Simulation summary

r2SCAN meta-GGA run on orthorhombic SnZnCrSe₄ (Imma, #74) finished: unit-cell parameter a = 7.706 Å, b lattice parameter = 7.717 Å, length of lattice vector c = 10.97 Å